{"formula": "amorphous Si0.8Y0.2O1.9", "xc": "a learned potential", "ρ_mass [g cm⁻³]": 2.752, "atom density [atoms/nm³]": 68.018, "mean coordination of the cations": 4.417}
{"formula": "amorphous ZrAlSiHfOxNy (Zr:Al:Si:Hf = 52:24:19:5, O:N = 64:36)", "xc": "r2SCAN+rVV10", "remark": "a learned potential made the glass", "amorphous limit of thermal conductivity (Cahill–Pohl) at 300 K [W/mK]": 1.2, "Cahill-Pohl lower limit to the thermal conductivity at high T [W/mK]": 1.4, "longitudinal elastic wave speed [km s⁻¹]": 6.61, "v_T [km s⁻¹]": 3.56}
{"formula": "amorphous Si0.28Te0.72", "xc": "r2SCAN+rVV10", "remark": "a learned potential made the glass; this method failed its lab check; its conductivities tend to be low", "k_AF (T = 600 K) [W/mK]": 0.111}
{"formula": "amorphous Hf67Y33 oxynitride with 28% N", "xc": "r2SCAN+rVV10", "remark": "a learned potential made the glass", "electronic dielectric constant ε_el": 5.04, "static relative permittivity": 22.4}
{"formula": "amorphous Si42S58", "xc": "r2SCAN+rVV10", "remark": "a learned potential made the glass; this method failed its lab check; its conductivities tend to be low", "k_AF (T = 100 K) [W/mK]": 0.189, "k_AF (T = 150 K) [W/mK]": 0.226, "k_AF (T = 200 K) [W/mK]": 0.248, "k_AF (T = 250 K) [W/mK]": 0.263, "k_AF (T = 400 K) [W/mK]": 0.284, "k_AF (T = 500 K) [W/mK]": 0.290}
{"formula": "amorphous Sn0.64Mg0.29Ga0.07O1.675", "xc": "r2SCAN+rVV10", "remark": "a learned potential made the glass; this method failed its lab check; its conductivities tend to be low", "k_AF (T = 600 K) [W/mK]": 0.985}
{"formula": "amorphous O0.6La0.4", "case": "interstitial platinum, mean across sites", "xc": "DFT-HSE06", "remark": "this method failed its lab check; a learned potential made the glass", "(+1/0) donor level above the valence band [eV]": 1.64, "donor ionization energy (+1/0) [eV]": 3.12, "acceptor ionization energy (0/-1) [eV]": 4.05, "(0/-1) acceptor level below the conduction band [eV]": 0.72, "(+4/+2) transition level above the valence band [eV]": 0.97, "(+4/+2) transition level below the conduction band [eV]": 3.79}
{"formula": "amorphous La0.57Zr0.43O1.715", "xc": "r2SCAN+rVV10", "remark": "a learned potential made the glass", "amorphous limit of thermal conductivity (Cahill–Pohl) at 300 K [W/mK]": 0.83, "Cahill-Pohl lower limit to the thermal conductivity at high T [W/mK]": 0.91, "longitudinal elastic wave speed [km s⁻¹]": 5.01, "v_T [km s⁻¹]": 2.53}